Simulation summary

Calculations on the reaction Mo(cht)(CO)3 → C10H7MoO3* + H* (by C-H scission; Mo(cht)(CO)3 = tricarbonyl(cycloheptatriene)molybdenum) on W(110) (clean surface) (supercell area of 1.13 nm²) with r²SCAN+rVV10 (remark: this method missed its lab check on barriers) yield an energy of the transition state with respect to the separated reactants of -6.11 eV.

With ωB97M-V//r²SCAN+rVV10, we obtain for the reaction Ru(acac)2(CO)2 → Ru(acac)2(CO)* + CO (Ru(acac)2(CO)2 = bis(acetylacetonato)dicarbonylruthenium) at a full inhibitor layer of acetic acid (bound by AcOH + OH* → C2H3O2* + H2O; 3.4 per nm²) on amorphous SiO₂ with 4.1×10¹⁴ OH/cm² (supercell area of 1.45 nm²) (remark: not checked against measurements; an unconfirmed saddle; one patch of a glass that a learned potential made; the slab has a lower form) an energy of the transition state with respect to the separated reactants of 0.59 eV and a ΔE_TS = E_TS(with inhibitor) − E_TS(without inhibitor), best site on each surface of 0.24 eV.

With rev-vdW-DF2//r²SCAN+rVV10, we obtain for the reaction Hf(NEtMe)4 → C12H31HfN4* + H* (by C-H scission; Hf(NEtMe)4 = tetrakis(ethylmethylamido)hafnium) at a full inhibitor layer of 3-hexyne (bound by hexyne → C6H9* + ½ H2; 2.7 per nm²), less one molecule per cell, on Cu(111) (clean surface) (supercell area of 1.48 nm²) (remark: not checked against measurements; the inhibitors move aside, over an unknown barrier) an energy of the transition state with respect to the separated reactants of 0.38 eV, an activation barrier from the adsorbed state of 1.29 eV and a ΔE_TS = E_TS(with inhibitor) − E_TS(without inhibitor), best site on each surface of 1.13 eV.

Calculations on the reaction [C2H3O2]* + Mo(PhEt)2 → [C2H3O2]Mo(PhEt)* + PhEt (Mo(PhEt)2 = bis(ethylbenzene)molybdenum) at a full inhibitor layer of acetic acid (bound by AcOH + OH* → C2H3O2* + H2O; 5.4 per nm²) on amorphous Al₂O₃ with 7.2×10¹⁴ OH/cm² (supercell area of 1.11 nm²) with r²SCAN+rVV10 (remark: not checked against measurements; an unconfirmed saddle; one patch of a glass that a learned potential made; the reference layer relaxed to a lower form; the slab has a lower form) yield an energy of the transition state with respect to the separated reactants of 0.63 eV and an activation barrier from the adsorbed state of 1.42 eV.

Calculations on the reaction O-[C3H9Si]* + MoCl5 → O-MoCl4* + [C3H9Si]Cl at a full inhibitor layer of (dimethylamino)trimethylsilane (bound by SiMe3(NMe2) + H* → SiC3H9* + C2H7N; 2.0 per nm²) on OH- and NH-terminated β-Si₃N₄(0001) (6.0 OH/nm², 6.0 NH/nm²) (supercell area of 1.50 nm²) with r²SCAN+rVV10 (remark: not checked against measurements; from a constrained structure, not a true saddle; the slab has a lower form) yield an energy of the transition state with respect to the separated reactants of 1.72 eV and an activation barrier from the adsorbed state of 2.17 eV.

Calculations on the reaction Si-N + HF → Si-F + H-N of one molecule with one Si-N bond in amorphous hydrogenated silicon nitride (SiN:H) with 20 atomic percent hydrogen (simulation cell Si₄₄N₆₂H₂₆) (average of 3 typical bonds) with rev-vdW-DF2 on r²SCAN+rVV10 geometries (remark: barely checked against measurements; the glass is a bond-switching model; probably about 0.2 eV too low, to judge by coupled cluster on molecules; many such bonds gave no path; at some sites the attacked bond doesn't fully break; at some sites a higher saddle may lie on the way) yield a saddle-point energy (isolated molecule + pristine glass taken as zero) of 0.81 eV and an energy barrier relative to the most stable pre-reaction complex at the bond of 0.96 eV.

With rev-vdW-DF2//r²SCAN+rVV10, we obtain for the reaction TiCl4 → TiCl4* (between the inhibitors) at a full inhibitor layer of bis(dimethylamino)dimethylsilane (bound by SiMe2(NMe2)2 → SiC6H17N2* + ½ H2; 1.9 per nm²) on Ru(0001) (clean surface) (supercell area of 1.57 nm²) (remark: not checked against measurements; the inhibitors move aside, over an unknown barrier; the top may be a constrained point on the way into the layer) an energy of the transition state with respect to the separated reactants of -0.41 eV.

Calculations on the reaction [C4H9O3P]H* + MoCl5 → [C4H9O3P]MoCl4* + HCl at a full inhibitor layer of butylphosphonic acid (bound by BuPO3H2 → PC4H10O3* + ½ H2; 5.6 per nm²), less one molecule per cell, on bare (100) face of TiN (supercell area of 1.78 nm²) with r²SCAN+rVV10 (remark: not checked against measurements; an unconfirmed saddle) yield an energy of the transition state with respect to the separated reactants of -0.69 eV.

With r²SCAN+rVV10, we obtain for the reaction O-H* + HfCp2Cl2 → O-Hf(C5H5)Cl2* + CpH (HfCp2Cl2 = dichlorobis(cyclopentadienyl)hafnium) at a full inhibitor layer of butanethiol (bound by BuSH + OH* → C4H9S* + H2O; 3.3 per nm²), less one molecule per cell, on amorphous HfO₂ with 6.7×10¹⁴ OH/cm² (supercell area of 1.19 nm²) (remark: not checked against measurements; from a constrained structure, not a true saddle; one patch of a glass that a learned potential made) an energy of the transition state with respect to the separated reactants of 0.33 eV, an activation barrier from the adsorbed state of 1.16 eV and a ΔE_TS = E_TS(with inhibitor) − E_TS(without inhibitor), best site on each surface of 1.04 eV.

With r²SCAN on r²SCAN+rVV10 geometries, we obtain for the reaction Si-CH3 + H2 → Si-H + CH4 of one molecule with one Si-CH3 bond in amorphous hydrogenated silicon carbonitride (a-SiCN:H) containing 39 at.% hydrogen (Si₃₆N₂₂C₂₈H₅₄ model) (single typical site, bond length 1.88 Å, first shell of target Si: 4 C, of leaving C: 3 H and 1 Si, angles to the bond at C: 107°, 113°, 115°) (remark: barely checked against measurements; the glass is a bond-switching model; other bonds change too; probably about 0.2 eV too low, to judge by coupled cluster on molecules) a saddle-point energy (isolated molecule + pristine glass taken as zero) of 3.02 eV and an energy barrier relative to the most stable pre-reaction complex at the bond of 3.05 eV.

Calculations on the reaction Si-O + H2O → Si-OH + H-O of one molecule with one Si-O bond in organosilicate glass (SiCOH) with CH2 as a quarter of its bridges (modelled as Si32C16O48H32) (lowest found in a search over such bonds) with r²SCAN on r²SCAN+rVV10 geometries (remark: barely checked against measurements; the glass is a bond-switching model; probably about 0.2 eV too low, to judge by coupled cluster on molecules) yield a saddle-point energy (isolated molecule + pristine glass taken as zero) of 0.94 eV.

With r²SCAN+rVV10, we obtain for the reaction [C2H5O]* + HfCl4 → Cl* + [C2H5O]HfCl3 at a full inhibitor layer of ethanol (bound by EtOH → C2H5O* + ½ H2; 5.4 per nm²) on Co(0001) (clean surface) (supercell area of 1.47 nm²) (remark: not checked against measurements; a lower path may exist; the top may be a constrained point on the way into the layer) an energy of the transition state with respect to the separated reactants of 0.46 eV.

Calculations on the etch step Cl(g) → Cl (on the site's own Si), with none of the surface's bonds parted (the first reaction of Cl• near the Si-Si back bond of (*Si)3SiCl) on H-terminated Si(111) with one H per top-layer Si atom (cell area 1.15 nm²) with rev-vdW-DF2//r²SCAN+rVV10 (remark: r2SCAN+rVV10 missed its lab check on barriers; a barrierless path may exist; another bond may react more easily; its electronic state is in doubt; semilocal DFT tends to lower or remove radicals' barriers; the etchant has already bound at the start; the saddle may be that of another motion; without the halogen atom's spin-orbit coupling) yield an E_TS − E_separated reactants of -1.27 eV.

Calculations on the reaction Si-H + HF → Si-F + H2 of one molecule with one Si-H bond in hydrogenated a-Si containing 10 atomic percent hydrogen (represented by H₁₂Si₁₀₈) (average of 3 typical bonds) with rev-vdW-DF2 on r²SCAN+rVV10 geometries (remark: barely checked against measurements; a learned potential made the glass; some cells of the glass have a lower form; probably about 0.2 eV too low, to judge by coupled cluster on molecules) yield a saddle-point energy (isolated molecule + pristine glass taken as zero) of 1.21 eV.

With r²SCAN on r²SCAN+rVV10 geometries, we obtain for the reaction Si-Si + H2O → Si-OH + H-Si of one molecule with one Si-Si bond in a-SiC:H with 42 at.% H (modeled as Si₄₀C₄₄H₆₀) (Si–Si scission at a site chosen as representative, 2.31 Å bond, target Si bound to 1 H, 2 C and 1 Si, leaving-group Si to 2 C and 2 Si at 103°, 113° and 114° to the cleaved bond) (remark: barely checked against measurements; the glass is a bond-switching model; other bonds change too; probably about 0.2 eV too low, to judge by coupled cluster on molecules) a saddle-point energy (isolated molecule + pristine glass taken as zero) of 2.54 eV and an energy barrier relative to the most stable pre-reaction complex at the bond of 2.62 eV.

Calculations on the reaction O-H* + MoO2Cl2 → O-MoO2Cl* + HCl at a full inhibitor layer of butylphosphonic acid (bound by BuPO3H2 + OH* → PC4H10O3* + H2O; 3.4 per nm²), less one molecule per cell, on amorphous MoO₃ slab with a surface OH density of 4.1 per nm², modeling the native oxide on molybdenum (supercell area of 1.46 nm²) with ωB97M-V//r²SCAN+rVV10 (remark: not checked against measurements; from a constrained structure, not a true saddle; one patch of a glass that a learned potential made; the products lie above the transition state; the reference layer relaxed to a lower form) yield an energy of the transition state with respect to the separated reactants of 0.02 eV and a ΔE_TS = E_TS(with inhibitor) − E_TS(without inhibitor), best site on each surface of -0.31 eV.